Computed values

Compound & Space group & Case & Theory & Remark & E$_{surf}$ [J m⁻²] \\
\hline
Ti$_3$Al(100) surface & I4/mmm & 5.9 Å film & HSE12s & doubtful: it includes the strain energy of another functional's geometry & 2.0 \\
In$_2$Te$_3$(10$\bar{1}$1) surface & R$\bar{3}$c & 9.2 Å film & r2SCAN & doubtful: the cells may differ in a second way, such as a distortion that only some of them made, so their differences needn't come from the stated change & 0.0 \\
Ga$_2$AlN$_2$P(100) surface & Imm2 & 8.5 Å film & PBEsol+D3(BJ) & doubtful: it includes the strain energy of another functional's geometry & 1.6 \\
GaAl$_4$P$_2$As$_3$(100) surface & I$\bar{4}$m2 & 5.9 Å film & PET-MAD-S 1.6 (machine-learned potential) & - & 0.9 \\
Ta$_2$Ni$_3$Al(10$\bar{1}$0) surface & P6$_3$/mmc & 4.2 Å film & r2SCAN & - & 2.8 \\
TiTaC$_2$(10$\bar{1}$0) surface & P$\bar{3}$m1 & 6.3 Å film & r2SCAN & - & 3.9 \\
Ga$_2$Al$_3$O$_8$(100) surface & C2/m & 4.5 Å film & PBEsol & - & 1.1 \\
SrO$_3$(100) surface & Aea2 & 11.7 Å film & mBEEF & doubtful: it includes the strain energy of another functional's geometry & 0.5 \\
Nb2Ni3Si & P63/mmc & (10-10) surface, 12.5 Å film & HSE06 & doubtful: it includes the strain energy of another functional's geometry & 2.5 \\
V$_2$Ir$_3$Zn(101) surface & P4/mmm & 10.7 Å film & PET-OMat-S (machine-learned potential) & - & 2.3 \\
YPt$_5$Al$_2$(100) surface & I4/mmm & 8.1 Å film & PBEsol & - & 1.9 \\
Cu2ZnI4 & I-42m & (101) surface, 10.6 Å film & HSE06 & - & 0.1 \\
La2Ni2GeSi & P-6m2 & (11-20) surface, 8.1 Å film & HISS & doubtful: it includes the strain energy of another functional's geometry & 1.4 \\
Ga2SiSe & I-42d & (110) surface, 8.0 Å film & r2SCAN & - & 0.7 \\
La$_2$Au(001) surface & Pnma & 14.1 Å film & PET-OMAD-S (machine-learned potential) & - & 0.8 \\
SrAgBi & P63mc & (11-20) surface, 4.9 Å film & PBEsol & - & 0.7 \\